First-principles data

formula & system & functional & remark & shortest Fe-Fe distance in the cluster [Å] & shortest distance to a surface Pt atom [Å] & cluster net charge from Bader analysis [e] & Σm_Hirshfeld over the cluster atoms (spin only) [μ_B] & adhesion energy relative to the free cluster frozen in its supported geometry (positive = bound) [eV] \\
\hline
2-atom Fe nucleus on a Pt(111) substrate & most stable isomer lying flat on the surface & r²SCAN+rVV10 & includes a change of the slab's own moment & 2.69 & 2.39 & 1.37 & 7.2 & 7.75 \\